Calculated properties

tetragonal Cs$_2$MgSnSe$_4$ (I$\bar{4}$2m, no. 121) | r²SCAN | lowest zone-centre optic mode frequency (negative when imaginary): 43.37 cm⁻¹